CuGa₃As₂Se₂ (P4̄m2, No. 115) was studied in HSE06 with spin-orbit coupling where it matters, over all directions, where its electron effective mass equals 0.09 electron masses.
Within r2SCAN with independent particles and HSE06's gap, ZrGe2O6 (P-31m) is found to have a Abbe number of 44.4, a spread of the onset of absorption between polarisations of 0.01 eV, an electronic permittivity by independent particles of 3.90, a limiting solar efficiency of a film 500 nm thick of 0.0 % and an absorption coefficient at 589 nm of 0.00 per μm.
Within r2SCAN meta-GGA, Fe5GaAl4 (P4/mmm) is found to have a magnetic moment of 0.00 μB per atom.
CaTaN₂ (R3̄m, No. 166) was studied in DFT (PBEsol), where its phonon-limited resistivity at 300 K along the best direction equals 33.23 μΩ cm, its ratio of the highest to the lowest resistivity by direction equals 1.76, its phonon-limited resistivity at 77 K by Ziman's formula equals 5.39 μΩ cm, its rise of the phonon-limited resistivity with temperature at 300 K equals 0.410 % per K, its Drude lifetime of the electrons at 300 K equals 4.2 fs and its plasma energy in PBEsol equals 5.45 eV.
Within r2SCAN meta-GGA, ZrTiCo (Pnma, No. 62) is found to have a ratio of the second-greatest to the greatest of the three principal plasma energies of 0.89, a share of sunlight that a flat surface absorbs of 43 %, a transmittance of daylight through a film 10 nm thick of 16 %, a plasmonic quality −ε1/ε2 at 633 nm of 0.00, a reflectance at 633 nm of 54 % and a contrast of the reflectance between polarisations at 633 nm of 10 points.
Within r2SCAN meta-GGA, MgTi₄N₅ (Immm, No. 71) is found to have a plasma energy in r2SCAN of 5.11 eV, a resistivity at 300 K of a square wire 8 nm wide in r2SCAN of 32.2 μΩ cm, a phonon-limited resistivity at 77 K by Ziman's formula in r2SCAN of 2.87 μΩ cm, a Drude lifetime of the electrons at 300 K in r2SCAN of 5.6 fs, a rise of the phonon-limited resistivity with temperature at 300 K in r2SCAN of 0.433 % per K and a ratio of the highest to the lowest resistivity by direction of 2.02.
Ti₃Sn₂O₁₀ (Cmm2, No. 35) was studied in r2SCANh, where its volume equals 11.0 Å³ per atom.
The (001) face of ZrTi₃N (Cmcm, No. 63) was studied in r2SCAN meta-GGA, where its work function equals 3.68 eV.
Cs2Sr(CO3)2 (R-3m) was studied in HSE06 hybrid DFT, where its calculated band gap equals 5.79 eV.
Within r2SCAN meta-GGA, the (112) face of YCu₂ (Imma, No. 74) is found to have a surface energy of 1.37 J/m².
Ni₄SiB (Pnma, No. 62) was studied in r2SCAN meta-GGA, where its density equals 7.81 g/cm³, its energy above competing phases equals 24 meV/atom, its cohesive energy equals 5.31 eV/atom and its states at Fermi level equals 0.49 per eV per atom.
Within r2SCAN meta-GGA, the (101) face of Lu₂GeO₅ (C2/c, No. 15) is found to have a surface energy of 1.22 J/m².
Co₃CuN (Pm3̄m, No. 221) was studied in revTPSS, where its magnetic moment equals 0.89 μB per atom.
In₃Te₄ (R3̄m, No. 166) was studied in optB86b-vdW, where its magnetic moment equals 0.00 μB per atom.
Ni₅O₄(AsO₄)₂ (C2/m, No. 12) was studied in Meep, on r2SCAN, where its wire-grid extinction ratio at 365 nm equals 10.1 dB and its wire-grid transmittance at 365 nm equals 73 %.
Zr₂Ir₂In (P4/mbm, No. 127) was studied in r2SCAN meta-GGA, where its formation energy equals -0.82 eV per atom.
MgBeSi₂P₄ (I4̄, No. 82) was studied in Kwant, on bands from HSE06 with spin-orbit coupling, where its peak forward tunnelling current equals -3.8 log₁₀ of A/cm², its tunnelling resistance at zero bias equals 1.8 log₁₀ of Ω cm² and its tunnelling current at a reverse bias of 0.3 V equals -0.39 log₁₀ of A/cm².
Zn₂TeO₅ (C2/c, No. 15) was studied in r2SCAN meta-GGA, where its density equals 6.29 g/cm³, its energy above competing phases equals 20 meV/atom and its cohesive energy equals 3.80 eV/atom.
Within HSE06 hybrid DFT, Nd₃GaO₆ (Cmc2₁, No. 36) is found to have a formation energy of -3.14 eV per atom.
ordered Sr₀.₅Ca₀.₅O (P4/mmm, No. 123) was studied in r2SCAN0, where its magnetic moment equals 0.00 μB per atom.
Within r2SCAN meta-GGA, Ca₃Bi₂V₃O₁₄ (P1̄, No. 2) is found to have a density of 5.07 g/cm³, an energy above competing phases of 71 meV/atom, a cohesive energy of 5.45 eV/atom and a states at Fermi level of 0.21 per eV per atom.
The (010) face of ordered Hf₂Cd₀.₅Zn₀.₅ (Cmmm, No. 65) was studied in r2SCAN meta-GGA, where its work function equals 4.07 eV.
KZr5S8 (C2/m) was studied in r2SCAN, for the best-conducting or the mean polarisation (remark: above a zero of ε1 at 0.35 eV that is too damped to count), where its energy of the lowest plasmon for the best-conducting or the mean polarisation equals 18.23 eV.
Within r2SCAN meta-GGA, ordered ScSe₀.₂S₀.₈ (R3̄m, No. 166) is found to have a phonon-limited resistivity at 300 K along the best direction of 42.94 μΩ cm.
Experimentally, ZnSe (F-43m) has a formation enthalpy of -163 kJ/mol (298 K). Within r2SCAN+rVV10, zinc-blende ZnSe is found to have a formation energy of -0.83 eV per atom.
Within derived from AMSET without the carriers' screening of phonons (r2SCAN's bands fitted to HSE06's, with spin-orbit coupling), and from the phonons' Boltzmann equation (r2SCAN+rVV10), MgCd3Se4 (I-42m) is found to have a peak figure of merit with electrons at 600 K for the lattice scaled from 300 K of 0.104.
Within r2SCAN+U, γ-CoV₂O₆ is found to have a lowest optical vibration of 103 cm⁻¹.
Na₄Au₃Ga (I4/mcm, No. 140) was studied in r2SCAN meta-GGA, where its spin polarisation of the current, negative for the minority spin equals 0.00 %, its lowest plasma frequency of any direction equals 2.56 eV, its highest plasma frequency of any direction equals 4.48 eV, its resistivity times mean free path equals 30.4 10⁻¹⁶ Ω m², its resistivity times mean free path, along the best axis equals 19.0 10⁻¹⁶ Ω m² and its resistivity times mean free path, along the worst axis equals 43.2 10⁻¹⁶ Ω m².
Tb2NiMnO6 (P21/c) was studied in r2SCAN+U, where its share of the positive part of the expansion at 300 K that modes with a negative Grüneisen parameter cancel, by r2SCAN+U equals 0.00 % and its mean linear thermal expansion at 300 K in the full quasi-harmonic approximation by r2SCAN+U equals 7.7 10⁻⁶/K.
BaTe₂ (I4/mcm, No. 140) was studied in HSE06, of the electrons alone, at long wavelengths, where its birefringence equals 0.513 and its refractive index equals 2.649.
Within r2SCAN meta-GGA, Zr₃InN (Cmcm, No. 63) is found to have a magnetic moment of 0.00 μB per atom.
Within r2SCAN+rVV10, Cd3MnTe4 (Pmm2) is found to have a largest atomic moment of 4.36 μB, a magnetisation of 0.00 T and a lead of parallel spins over the best other order of -29 meV per magnetic atom.